DFT results

| Formula | Space group | System | Method | Result | measured |
|---|---|---|---|---|---|
| InGa3As4 | P-43m | - | r2SCAN+rVV10 | calculated VBM–CBM gap 0.62 eV | In0.25Ga0.75As (alloy, F-43m): band gap = 1.18 eV (film, strained on GaAs, optical measurement) |
| SrRe2O7 | C2/c | no spin | r²SCAN | calculated VBM–CBM gap 0.94 eV | - |
| CaCo2P2 | P-3m1 | - | r²SCAN | V/N 15.6 A^3/atom | - |
| marcasite-type ruthenium diphosphide | - | - | r2SCAN+rVV10 | calculated VBM–CBM gap 0.62 eV | optical gap = 0.8 eV (300 K, direct) |